Calculated properties

compound & case & functional & remark & result \\
\hline
gaseous SiMe3(dmae) & name: (2-dimethylaminoethoxy)trimethylsilane & PBE0-D3(BJ)//ωB97X-D3(BJ) & not checked against measurements & vertical IE 8.12 eV; IE_ad 7.16 eV \\
gaseous SnHI3 & name: hydridotriiodotin & r²SCAN-D4//ωB97X-D3(BJ) & not checked against measurements & vertical IE 9.00 eV; IE_ad 9.00 eV; EA_ad 2.46 eV \\
gaseous MoCpH & name: (cyclopentadienyl)hydridomolybdenum & r²SCAN-D4//ωB97X-D3(BJ) & not checked against measurements; a ground state's spin is unsure & vertical IE 6.51 eV; IE_ad 6.26 eV; EA_vert 0.50 eV; EA_ad 1.01 eV \\
gaseous SiMe3(O2CH) & name: (formato)trimethylsilane & ωB97M-V//ωB97X-D3(BJ) & not checked against measurements & vertical IE 10.60 eV; IE_ad 9.33 eV \\
gaseous PhOMe & name: anisole & PBE0-D3(BJ)//ωB97X-D3(BJ) & - & vertical IE 8.23 eV; IE_ad 8.02 eV \\
gaseous RuBr(CO)3 & name: bromotricarbonylruthenium & PBE0-D3(BJ)//ωB97X-D3(BJ) & not checked against measurements & vertical IE 8.92 eV; IE_ad 7.97 eV; EA_vert 2.47 eV; EA_ad 2.80 eV; vertical photodetachment energy of the anion 3.56 eV \\
gaseous CrO3 & name: chromium trioxide & CCSD(T)//ωB97X-D3(BJ) & not checked against measurements; a large triples correction & vertical IE 12.59 eV; EA_vert 3.19 eV \\
gaseous PHMe & name: hydrido(methyl)phosphorus & r²SCAN-D4//ωB97X-D3(BJ) & not checked against measurements & vertical IE 9.06 eV; IE_ad 8.89 eV; EA_vert 0.66 eV; EA_ad 0.73 eV; vertical photodetachment energy of the anion 0.74 eV \\
gaseous SiCl3(OMe) & name: trichloro(methoxy)silane & B2GP-PLYP-D3(BJ)//ωB97X-D3(BJ) & not checked against measurements & vertical IE 11.53 eV; IE_ad 10.72 eV; EA_ad 0.29 eV; vertical photodetachment energy of the anion 2.50 eV \\
gaseous CHF2CH2 & name: 2,2-difluoroethyl radical & ωB97M-V//ωB97X-D3(BJ) & not checked against measurements & vertical IE 10.15 eV; IE_ad (rearranged cation structure) 7.45 eV; EA_vert 0.77 eV; AEA to a weakly bound anionic complex of fragments 1.89 eV; anion vertical detachment energy (anion consists of loosely bound fragments) 4.26 eV \\
gaseous SnCl3(NMe2) & name: trichloro(dimethylamido)tin & B2GP-PLYP-D3(BJ)//ωB97X-D3(BJ) & not checked against measurements & vertical IE 9.02 eV; IE_ad 8.30 eV; EA_vert 0.62 eV; EA_ad 1.99 eV; vertical photodetachment energy of the anion 3.21 eV \\
gaseous Sb(OH)2 & name: dihydroxoantimony & ωB97M-V//ωB97X-D3(BJ) & not checked against measurements & vertical IE 7.91 eV; IE_ad 7.41 eV; EA_vert 0.79 eV; EA_ad 1.05 eV; vertical photodetachment energy of the anion 1.25 eV \\